DFT results

* Tl2CoFeO6 [R3], transition: Curie: r²SCAN+U fit to orders, Monte Carlo Curie temperature by the fit to orders 142 K
* CrPS [Pmn21], transition: Curie: r²SCAN+rVV10 fit to orders, Monte Carlo Curie temperature by the fit to orders 305 K